Calculated properties

[r2SCAN on HSE06 geometries] rock salt MgO, Tc substitutional on Mg (Tc_Mg), charge +2, spin 3/2, about Oh symmetry, nucleus: Tc with 6 O at 2.02 Å, part of the defect and with the most spin (remark: not checked against measurements): quadrupole coupling eQVzz/h of ⁹⁹Tc = 0.00 MHz